Simulation summary

When orthorhombic HfTi2Sn [Cmcm] is calculated with DFT-r2SCAN, the mean atomic volume is 19.2 Å³/atom.
We ran DFT-r2SCAN on rhombohedral Mg16ZrAl12 [R3m] and found that its Zr 4d orbital occupancy per atom is 3.5, its band center ε_4d − EF of occupied Zr states is -1.84 eV, its Al 3p orbital occupancy per atom is 3.0 and its band center ε_3p − EF of occupied Al states is -3.30 eV.